DFT results

We ran r²SCAN on MgTi5N6 (space group C2/m) and found that its density is 5.07 g/cm³, its energy above competing phases is -8 meV/atom, its cohesive energy is 6.32 eV/atom and its states at Fermi level is 0.34 per eV per atom. We ran r²SCAN, with independent particles on As1 Mn1 Ru1 (space group P-62m) and found that its film's extinction coefficient k at 193 nm is 1.82, its film's refractive index n at 193 nm is 1.88 and its thickness for an optical density of 3 at 193 nm is 58 nm. We ran GGA-PBEsol on the (100) surface of SrCeO3 (space group Pnma) and found that its surface energy is 0.90 J/m². When chalcopyrite cadmium tin phosphide is calculated with r²SCAN+rVV10, the lattice thermal conductivity along a at 300 K by the Boltzmann equation in r2SCAN is 16.57 W/(m K), the lattice thermal conductivity along b at 300 K by the Boltzmann equation in r2SCAN is 16.57 W/(m K), the lattice thermal conductivity along c at 300 K by the Boltzmann equation in r2SCAN is 16.92 W/(m K), the free path beyond which half of the heat is carried at 300 K by the Boltzmann equation in r2SCAN is 312.0 nm, the mean lattice thermal conductivity with one isotope of each element at 300 K by the Boltzmann equation in r2SCAN is 17.44 W/(m K) and the share of the heat-carrying phonons' scattering that is by four-phonon collisions in r2SCAN with dispersion forces at 300 K is 18.8 %. When it is measured, the thermal conductivity is 14 W/(m K) (chalcopyrite, 300 K).